Simulation summary

Calculations on a sheet of GeSnS2Se2 (-1.2% biaxial strain in its plane) with PET-OMAD-S (machine-learned potential) yield a lowest optical phonon at the zone centre (negative if imaginary) of 74.12 cm⁻¹.